DFT results

RhTe2(100) surface [Pnnm, No. 58], 13.5 Å film by revPBE (remark: doubtful) -> average DOS within approximately ±0.2 eV of the Fermi level 0.792 states/eV per atom
SnSi5C3Ge3 [P1, No. 1] by GFN1-xTB (tight binding) -> average DOS within approximately ±0.4 eV of the Fermi level 0.209 states/eV per atom
Sb2S3 [Pnma, No. 62], two-dimensional (2D) nanosheet, 1 layer by LDA -> computed band-gap energy 1.03 eV; vs experimental value: bulk Sb2S3 (stibnite, Pnma): band gap 1.72 eV
SnGeS3 [P2_1/c, No. 14], two-dimensional (2D) nanosheet, 2 layers by HSE06 -> valence band maximum below the vacuum level 5.97 eV